Q: What does B2GP-PLYP-D3(BJ)//ωB97X-D3(BJ) give for the gas-phase dissociative ionization e⁻ + PMe2(OtBu) → PMe2 + OtBu⁺ (rearranged) + 2 e⁻ (remark: not checked against measurements)?
A: The thermochemical threshold at 0 K is 9.48 eV.

Task: estimate the r2SCAN result for a Ga atom (bonded to 5 O; to 4 O without the defect; 3.05 Å from the defect) at interstitial H (charge -1; as a hydroxyl; nearest metals Ga at 2.4 Å, Ga at 2.4 Å, In at 2.6 Å, In at 2.6 Å and Ga at 3.0 Å) in a-In–Ga–Zn–O with cation ratio In:Ga:Zn = 1:3:2 (remark: such values missed their lab check; a learned potential made the glass; it may ionize in a larger cell; metals trap two of the electrons, and in HSE06 such forms are almost never as stable as charge +1).
Answer: ⁷¹Ga NMR quadrupolar coupling parameter C_Q 21.6 MHz and asymmetry parameter η of the electric field gradient tensor 0.85

Q: What does r²SCAN+rVV10 give for (111)-oriented bixbyite In₂O₃ fluorinated to 3.4 bridging F per nm² and then covered with 4.5 adsorbed HF per nm² (surface area of 1.78 nm² per cell) (remark: a rebuilt layer, which a real surface needn't reach; from a provisional projection)?
A: The average O-In back-bond ICOHP before surface modification (bonds that stay intact, surface O that receives 1 added H) is -4.22 eV and the post-modification mean ICOHP of surviving back bonds to In at surface O bonded to 1 added H is -3.26 eV.

Q: What does ωB97X-D3(BJ) give for gaseous MgF⁻ (singlet, anion of: magnesium monofluoride)?
A: The Mg partial atomic charge (Hirshfeld) is -0.48 e and the F partial atomic charge (Hirshfeld) is -0.52 e.

Q: What does PBE0-D3(BJ)//ωB97X-D3(BJ) give for gaseous NI2 (name: nitrogen diiodide) (remark: not checked against measurements)?
A: The vertical ionization energy is 8.94 eV, the vertical electron affinity is 1.97 eV, the adiabatic EA (anion relaxes to weakly associated fragments) is 2.41 eV and the anion vertical detachment energy (anion consists of loosely bound fragments) is 3.68 eV.

Q: What does RPBE on rescaled rev-vdW-DF2 geometries give for W(110) with one top-layer W atom replaced by Al (remark: the same calculation in rev-vdW-DF2 missed its lab check on pure metals)?
A: The Al_W defect formation energy with chemical potentials from solid Al and solid W is -0.97 eV and the ΔE_seg (this site minus the equivalent site at 4.4 Å depth) is -1.03 eV.

Task: estimate the transition-state theory on rev-vdW-DF2//r²SCAN+rVV10 (no better than guessing on published processes) result for the initial uptake of MoO2Br2 after the inhibitor bis(dimethylamino)dimethylsilane (100 Pa; a full layer wherever it stays) on bare TiN(100) versus amorphous SiO₂ with 4.1 OH per nm² (at 10 Pa precursor) (remark: this method missed its lab check on sticking probabilities; first steps on ideal surfaces, not a film's selectivity; one patch of a glass that a learned potential made; the slab has a lower form; this approach missed its lab check on selectivity).
Answer: lg of the uptake rate on TiN(100) relative to that on SiO₂, at 250 °C 7.2

Task: estimate the rev-vdW-DF2//r²SCAN+rVV10 result for HCl adsorbed on fluorinated MgO(111), with 13.1 bridging F per nm² (coverage 1.09 per nm², intact) (remark: not checked against measurements).
Answer: energy of adsorption, negative when adsorption is favorable -0.12 eV

Q: What does r2SCAN give for the H–P complex (Hᵢ–P_{Se}) in 2H-tungsten diselenide (2H polytype, at the measured lattice, charge 0, C3v symmetry, local vibrational mode: the highest of 4, mainly a stretch of P-H)?
A: The harmonic frequency shift on replacing the defect's hydrogen with deuterium is -688.3 1/cm and the H/D wavenumber ratio in the harmonic approximation on deuteration of the defect is 1.392.

Q: What does transition-state theory on r²SCAN+rVV10 (no better than guessing on published processes) give for the initial uptake of MoCl5 after the inhibitor tris(dimethylamino)(methyl)silane (100 Pa; a full layer wherever it stays) on bare Mo(110) surface versus an amorphous Si₃N₄ surface with 4.3 NH₂ per nm² and 4.3 NH per nm² (at 10 Pa precursor) (remark: this method missed its lab check on sticking probabilities; first steps on ideal surfaces, not a film's selectivity; one patch of a glass that a learned potential made; the slab has a lower form; this approach missed its lab check on selectivity; uptake on Mo(110) may be too high; uptake on Si3N4 may be too high)?
A: The base-10 logarithm of the uptake rate on Mo(110) relative to Si₃N₄ at 250 °C is 0.0 and the base-10 logarithm of the uptake rate on Mo(110) relative to Si₃N₄ at 400 °C is 0.1.

Q: What does HSE06 on r²SCAN+rVV10 geometries give for wurtzite Al₀.₇₅Sc₀.₂₅N:Ge with 12.5% cation-site substitution and 4.17% of cation sites vacant for charge compensation (fully relaxed, one Al₂₈Sc₁₂Ge₆N₄₈ SQS, lowest unconstrained polarization switching pathway found for 48 f.u.) (remark: not checked against measurements)?
A: The ferroelectric switching barrier is 58.7 meV per formula unit.

Task: estimate the r²SCAN+rVV10//rev-vdW-DF2 result for the reaction NiCp(NO)(g) + AlH(CH3)2(g) → NiAl(s) + CpH(g) + HCN(g) + CO(g) + 5/2 H2(g) (remark: this method missed its lab check, putting depositions too far uphill).
Answer: ΔE_elec of reaction -0.27 eV, Gibbs free energy change at 200 °C for gaseous reactants and products each at 1 bar -2.68 eV, Gibbs free energy change at 300 °C for gaseous reactants and products each at 1 bar -3.10 eV and Gibbs free energy change at 400 °C for gaseous reactants and products each at 1 bar -3.52 eV

Task: estimate the ωB97X-D3(BJ) result for the transition state of the gas-phase ligand exchange Ni(acac)2 + AlH3 → NiH(acac) + AlH2(acac) (triplet path, step 2 of 2; acac: acetylacetonate).
Answer: magnitude of ν_imag 77 1/cm, length of the additional Ni-Al bond between the two reactants 2.41 Å, Mayer bond order of the additional Ni–Al bond between the two reactants 0.44, length of the additional Ni-H bond between the two reactants 1.76 Å, Mayer bond order of the additional Ni–H bond between the two reactants 0.40 and sum of Hirshfeld charges on the atoms of the first reactant 0.00 e

Task: estimate the harmonic transition-state theory on r²SCAN+rVV10//rev-vdW-DF2 result for the reaction Ti(NH2)CpCl2* → Ti(NH2)CpCl* + Cl* on N/Ti-terminated TiN(100) (remark: the same calculation in rev-vdW-DF2 missed its lab check on barriers).
Answer: log10 of the forward rate constant in s⁻¹ at 200 °C 11.1, log10 of the forward rate constant in s⁻¹ at 300 °C 11.4, log10 of the forward rate constant in s⁻¹ at 400 °C 11.6 and log10 of the backward rate constant in site⁻¹ s⁻¹ at 300 °C and unit coverages 8.3

Q: What does CCSD(T)//ωB97X-D3(BJ) give for the gas-phase dissociative electron attachment e⁻ + AlMe2(NSi2H6) → AlMe(NSi2H6) + CH3⁻ (remark: not checked against measurements)?
A: The thermochemical threshold at 0 K is 3.50 eV.

Task: estimate the transition-state theory on r²SCAN+rVV10 result for (cyclopentadienyl)tris(dimethylamido)hafnium adsorbed on a full inhibitor layer of bis(dimethylamino)dimethylsilane (bound by SiMe2(NMe2)2 + H* → SiC4H12N* + C2H7N; 1.7 per nm²) on amorphous HfO2 with 6.7 OH per nm² (1.19 nm² cell) (remark: not checked against measurements; one patch of a glass that a learned potential made; with estimated vibrations).
Answer: Arrhenius Ea for molecular desorption at 250 °C 0.67 eV, log10 of the prefactor of molecular desorption in s⁻¹ at 250 °C 19.1, base-10 logarithm of the rate constant for desorption of the intact molecule in s⁻¹ at 150 °C 11.1 and base-10 logarithm of the rate constant for desorption of the intact molecule in s⁻¹ at 250 °C 12.6